GGA-PBEsol predicts that Cd2Al3GaSe8 (space group C2) has a computed band gap of 1.7 eV.
DFT-LDA gives Ga4Se3S (space group Cm) a computed band gap of 0.9 eV.
HSE06@PBE predicts that the (010) surface of SnSiO4 (space group Cmmm) (13.0 Å film) has a computed band gap of 3.1 eV.
PBEsol0 predicts that VNbO5 (space group Cm) has a computed band gap of 3.9 eV.
DFT-LDA gives a NbTaC2(11-20) slab (space group P-6m2) (7.3 Å film) a computed band gap of 0.0 eV.
GGA-PBEsol predicts that a GeSnSSe(11-20) slab (space group R3m) (8.0 Å film) has a computed band gap of 0.8 eV.
GGA-PBE gives a (11-20) film of Ag (about 7 Å thick, with Cu for the outermost Ag) a computed band gap of 0.0 eV.
HSE06@PBE gives Al4AsPSb2 (space group Cm) a computed band gap of 1.6 eV.